Calculated properties

Within DFT-r2SCAN, polar orthorhombic (Pca21) ZrO2 with La on 6.25% of the cation sites, Si on 3.12% of the cation sites and compensating vacancies on 1.56% of the O sites (stress-free, one quasi-random Zr29La2SiO63 cell) (remark: not checked against measurements; the polar phase is strongly distorted) is found to have a mean optical permittivity of 4.91.